Compound & Functional & Remark & Result \\
\hline
O2 on N's site in free-standing monolayer h-BN & r2SCAN+rVV10 & a lower bound, as the guest's own compounds aren't counted; not checked against measurements & neutral defect formation energy (B-rich, O from O$_{2}$ gas) -4.14 eV; neutral defect formation energy (N-rich, O from O$_{2}$ gas) -1.45 eV \\
NH$_{3}$ substituting for S in freestanding monolayer 2H-MoS$_{2}$ & rev-vdW-DF2 & the same atoms are lower as another defect; a lower bound, as the guest's own compounds aren't counted; not checked against measurements & formation energy of the defect in its neutral state, Mo-rich, with N from N$_{2}$ gas and H from H$_{2}$ gas 0.45 eV; formation energy of the defect in its neutral state, S-rich, with N from N$_{2}$ gas and H from H$_{2}$ gas 1.79 eV \\
Hf-doped 2H-WS$_{2}$ monolayer (free-standing) with Hf replacing W and a neighbouring adsorbed H atom & DFT-HSE06 & the same atoms are lower as another defect; not checked against measurements & formation energy when neutral (from hcp Hf, H2 gas and bcc W) -0.03 eV \\
Sb_ad on free-standing ML 2H-MoSe$_{2}$ & DFT-HSE06 & not checked against measurements & formation energy for q = 0 with μ_Sb = E(bulk Sb) 2.45 eV \\